DFT results

Formula, System, Method, Gain in potential energy (at 7.44 fs) [eV], Gain in potential energy (at 17.27 fs) [eV], Gain in potential energy (at 28.75 fs) [eV], Gain in potential energy (at 40.65 fs) [eV], Gain in potential energy (at 55.91 fs) [eV], Gain in potential energy (at 71.71 fs) [eV]
α-cristobalite SiO2(101) with 4.9 F per nm², "recoil ejection of SiF from the surface, kick 50° from the outward normal at a random open azimuth to the group SiF as a whole, which has 3 Si-O bonds to the surface and whose Si lies 1.45 Å below the highest atom, 1.63 nm² cell at 0 K, one trajectory after a recoil of 29.55 eV", r2SCAN molecular dynamics, 5.55, 12.05, 14.34, 14.92, 16.79, 18.49